Simulation summary

r²SCAN+rVV10 gives Sc4MnPd2Zn [R-3m] an electronic density of states near the Fermi level (within about 0.2 eV) of 0.574 states/eV per atom.

PBEsol gives AuCu2Li [I-4m2] a mean atomic volume of 12.9 Å^3/atom.

LC-ωPBE predicts that RbKNaAs [P6_3mc] (same cell size and shape as RbKNaSb) has a calculated minimum direct band gap of 4.246 eV.

HSE06 gives SrTiO3 [P4mm] (same cell size and shape as BaTiO3) a calculated minimum direct band gap of 3.993 eV. In the lab, unstrained SrTiO3 (cubic perovskite, Pm-3m) shows a smallest direct gap of 3.75 eV.